At the r2SCAN+D3(BJ) level, MoTe$_4$W (space group Pmn2$_1$) shows a volume of 25.9 Å³/atom.
When B (phase not stated) is measured, the band gap is 1.5 eV (0 K). At the hybrid DFT (HSE06) level, alpha-B (space group R-3m) shows a calculated widest gap near the Fermi level of 2.041 eV and a calculated gap between filled and empty levels of 2.041 eV.
At the MS0 level, a Hf$_2$NTi(0 1 0) slab (space group Immm) (6.1 Å slab) shows a work function of 3.33 eV.
According to SevenNet-0 (machine-learned potential), Bi$_2$MgZr$_6$ (space group P-62m) has an elastic constant C44 of 23.24 GPa, a Poisson's ratio (Hill average) of 0.405, a longitudinal speed of sound in a polycrystal of 3.915 km/s, a transverse speed of sound in a polycrystal of 1.563 km/s and an elastic Debye temperature of 183.5 K.
At the hybrid DFT (HSE06) level, a neutral Se vacancy (site 3 of 4) in a sheet of Ta3WSe8 (36-atom cell, from the pure elements) (remark: doubtful: it includes the strain energy of another functional's geometry) shows a formation energy of 2.96 eV.
According to DFT (r2SCAN), a Hf substitutional on Sr in Au$_4$PdSr (space group P-6m2) (substitution level 1/6) has a lattice constant a of 5.560 Å, a lattice constant c of 4.608 Å, a mean distance from the doped site to its 18 nearest neighbours of 3.399 Å and a change in volume per atom of -0.684 %.
According to r2SCAN+SOC, a neutral As-on-Bi antisite in Pd5BiAs (space group P4/mmm) (28-atom cell, from the pure elements) has a formation energy of 0.13 eV.
At the DFT-PBEsol level, a Se substitutional on Ru in pyrite-type O$_2$Ru (doped with 6.25% selenium) shows a density of states within about 0.4 eV of the Fermi level of 0.515 states/eV per atom.
According to HSE06+D3, a two-dimensional crystal of InSiTe$_3$ (space group C2/m) (2L) has an electron affinity of 4.33 eV.
According to DFT (r2SCAN), V3Mo (space group Fm-3m) has a lattice constant a of 6.043 Å.
According to MS0, the (100) surface of UOSe (space group P4/nmm) (7.6 Å film) (remark: doubtful) has a work function of 4.18 eV.
At the rVV10 level, a neutral H interstitial in Hf3SnSe8 (space group P2/m) (24-atom cell) shows a calculated gap between filled and empty levels of 0.000 eV.
According to hybrid DFT (HSE06), PdNb2S2Se4 (space group C2/m) has a density of states within about 0.4 eV of the Fermi level of 0.125 states/eV per atom.
According to DFT-PBEsol, a BaBiLi(11-20) slab (space group P6$_3$/mmc) (9.9 Å slab) has an electron affinity of 2.64 eV.
At the DFT (r2SCAN) level, Au$_3$Cu (space group Pmmm) shows a lattice constant a of 2.861 Å, a lattice constant b of 2.927 Å, a lattice constant c of 7.674 Å, a density of 16.91 g/cm³, a mean distance to the nearest neighbour of 2.723 Å and a shortest distance between two atoms of 2.676 Å.
According to PET-MAD-S 1.6 (machine-learned potential), As$_3$Fr$_8$Hg$_2$P (space group Pm) has a bulk modulus of 15 GPa.
According to DFT-PBEsol, an AlBaGaTe$_4$(1 0 0) slab (space group P4/nbm) (8.4 Å slab) has an ionization potential of 5.45 eV.
According to r2SCAN+SOC, Ba substituting for Ti in Ti3Sn (space group Pm-3m) (1 in 24) has a density of states within about 0.4 eV of the Fermi level of 1.252 states/eV per atom.
According to DFT (r2SCAN), a Ge substitutional on C (next to 2 Mo, 1 Ti and 3 Zr) in C$_4$MoTiZr$_2$ (space group P-1) (substitution level 1/16) has a substitution energy of 2.51 eV.
According to DFT (r2SCAN), Ag substituting for Ni in MgNi2Sb (space group Fm-3m) (1 in 16) has a substitution energy of 1.02 eV.
At the r2SCAN+D4 level, a neutral S vacancy in Hg$_2$SSe (space group I-42d) (relative to the pure elements, supercell of 32 atoms) shows a formation energy of 2.04 eV.
According to DFT (r2SCAN), Li substituting for Cu (6-fold site) in Cu4GaP10 (space group R3m) (1 in 8) has a density of states within about 0.4 eV of the Fermi level of 0.347 states/eV per atom.
According to DFT-PBEsol, Hf$_9$NbO$_3$Ta$_2$ (space group P-3m1) has a density of states within about 0.4 eV of the Fermi level of 0.664 states/eV per atom.
According to rev-vdW-DF2, Hf$_4$S$_{10}$Sn (space group C2/m) has a calculated band gap of 0.64 eV.